First-principles data

WC gives LaLuO$_3$ (No. 62) a computed direct band gap of 4.205 eV. In the lab, it shows an optical gap of 5.6 eV (perovskite).
HISS gives Y$_4$Au$_4$SiGe$_3$ (No. 8) (biaxial ε$_∥$ = +1.2%, (010) plane) a DOS near E$_F$ (about ±0.4 eV) of 0.320 states/eV per atom.
DFT (PBEsol) gives Ag3AlS4 (I-42m) (on the lattice of Cu3AlS4) a DOS near E$_F$ (about ±0.2 eV) of 0.562 states/eV per atom.
DFT-LDA predicts that PbO (No. 225) (in the unit cell of BaO) has a K$_0$ of 42 GPa. Experimentally, unstrained PbO (massicot, Pbcm) has a bulk modulus of 23 GPa (compression).